- Mn(PF6)2 (P-1): r2SCAN+U+rVV10 magnetic moment per atom 0.0 μB/atom